Computed values

We ran r²SCAN+rVV10 on the (110) surface plane of Sr$_4$As$_2$O (I4/mmm) and found that its E$_{surf}$ is 0.75 J m⁻².
When Ga$_3$Co$_2$Mn (P4/mmm) is calculated with r²SCAN, from the optical spectrum, the intraband plasma frequency is 3.40 eV.
We ran r²SCAN on FeSi-type RuGe and found that its average volume per atom is 14.3 A^3/atom.
We ran r²SCAN on Zn2SiTe4 (I-4) (temperature: 300) and found that its maximum directional lattice thermal conductivity at room temperature from the Boltzmann transport equation with r2SCAN is 5.90 W/m-K, its Tr(κ$_L$)/3 of the isotopically pure material at room temperature (BTE, r2SCAN functional) is 5.51 W/m-K, its four-phonon scattering rate of heat-carrying phonons normalized to their total rate at room temperature (Boltzmann equation, r2SCAN functional) is 8.3 %, its phonon MFP at 50% of cumulative κ$_L$ at room temperature from the Boltzmann transport equation with r2SCAN is 78.8 nm, its κ$_{ph}$,a (300 K, r2SCAN BTE) is 5.90 W/m-K and its b-axis κ$_l$ at room temperature obtained by solving the BTE with the r²SCAN functional is 5.90 W/m-K.
When KNaNb2O6 (Pm) is calculated with HSEsol, the calculated minimum direct band gap is 3.72 eV, the volumetric mass density is 4.63 g/cm^3 and the formation energy ΔE$_{cp}$ relative to the most competing phases is 10 meV atom⁻¹. In the lab, Na0.5K0.5NbO3 (alloy, Amm2) shows a density of 4.46 g/cm³ (ceramic, hot pressed, 98.9% dense).
We ran r²SCAN on Ga$_4$Y$_4$O$_{11}$ (P1) and found that its formation energy from the elements is -2.85 eV/atom.
We ran HSE on W$_2$Ba$_3$O$_9$ (C2/c) and found that its formation energy from the elements is -2.70 eV/atom.
When ordered Cd$_{0.75}$Zn$_{0.25}$S (P-43m) is calculated with r²SCAN, the κ$_{ph}$,a (300 K, r2SCAN BTE) is 10.59 W/m-K, the b-axis κ$_l$ at room temperature obtained by solving the BTE with the r²SCAN functional is 10.59 W/m-K, the lattice contribution to the c-axis thermal conductivity at room temperature from Boltzmann transport theory at the r2SCAN level is 10.59 W/m-K, the phonon MFP at 50% of cumulative κ$_L$ at room temperature from the Boltzmann transport equation with r2SCAN is 140.3 nm, the Tr(κ$_L$)/3 of the isotopically pure material at room temperature (BTE, r2SCAN functional) is 11.10 W/m-K and the four-phonon scattering rate of heat-carrying phonons normalized to their total rate at room temperature (Boltzmann equation, r2SCAN functional) is 27.8 %.
We ran r²SCAN+rVV10 on Nd$_3$SbO$_3$ (C2/m) and found that its modulus of rigidity (G) is 41 GPa and its tensile modulus is 108 GPa.
When ZrTa2N (P4/nmm) is calculated with Ziman's formula (on r²SCAN's electron-phonon coupling, with PBEsol's spin-orbit correction), the r2SCAN phonon-limited temperature coefficient of resistivity α at room temperature with any correction for spin-orbit coupling is 0.370 % per K.
When ReCaN$_3$ (C2/c) is calculated with r²SCAN, the magnetic moment is 0.00 Bohr magnetons per atom.
We ran r²SCAN+D4 on IOF$_3$ (iodine oxytrifluoride) (P2$_1$2$_1$2$_1$) and found that its modulus of rigidity (G) is 12 GPa and its tensile modulus is 28 GPa.